DFT results

At the HSE06 level, interstitial Mg in zinc-blende InP (space group F-43m) (charge +2) shows an on-site force constant of Mg (in any direction) of 6.4 eV/Å².
According to PBEsol, a substitutional Mg dopant (MgSi) in Si (charge state -2) has an on-site force constant of Mg (in any direction) of 8.1 eV/Å².